DFT results

fluorinated (001)-oriented m-HfO2 slab with 7.6 bridge-bonded F atoms per nm², surface Hf atom (bonded to 2 F and 3 O, and to 2 F of the adsorbate; 0.8 Å below the adsorbate-free surface's top heavy atom) beside reacted F2 (split into 2 × F (on Hf)), at a coverage of 0.95/nm² by PBEsol ΔSCF on r2SCAN+rVV10 geometries (remark: its lab check passed, but had no case like this; one of several forms of this termination; the surface is metastable, as it has a lower form; its calibration, in a metal, may not carry over; other products may be lower; less sure for a transition metal in a compound) → core-level Hf 4f7/2 binding energy (from the vacuum level of the adsorbate-free surface, calibrated to one measured line) 22.88 eV